{"compound": "unsupported (011) nanosheet comprising 8 cationic layers of orthorhombic Pca21-Hf0.5Zr0.5O2", "system": "polar axis c, Hf and Zr in alternate planes, with 1 × (O replaced by NH) on each face per 37 Å² cell, faces named by its polarization as cut", "method": "PBEsol on r2SCAN+rVV10 geometries", "remark": "not checked against measurements; the film left that phase as it relaxed, and what it became depends on the search; rough, as the bare film leaves this phase", "ΔE_rxn of the bare slab with NH3, evolving H2O, per O exchanged for NH (negative if exothermic) [eV]": 1.119}
{"compound": "freestanding HfO2 membrane with (111) faces and 5 cation layers, derived from the cubic Fm-3m polymorph", "system": "with 2 H2O taken up on each face per 44 Å² cell", "method": "r2SCAN+rVV10", "remark": "this method missed its lab check; the film left that phase as it relaxed, and what it became depends on the search; the bare film was held to its symmetry", "average adsorption energy E_ads per H2O molecule, referenced to the clean slab (negative if favourable) [eV]": -1.690}
{"compound": "unsupported (011) nanosheet comprising 4 cationic layers of orthorhombic Pca21-ZrO2", "system": "polar axis c, 1×2 cell, with 1 × (O²⁻ added on the positive face and O²⁻ taken off on the negative face) per 76 Å² cell, faces named by its polarization as cut", "method": "PBEsol on r2SCAN+rVV10 geometries", "remark": "not checked against measurements; the film left that phase as it relaxed, and what it became depends on the search; rough, as the bare film leaves this phase", "energy change relative to the bare film per pair of surface charges added (negative = favorable) [eV]": 2.177}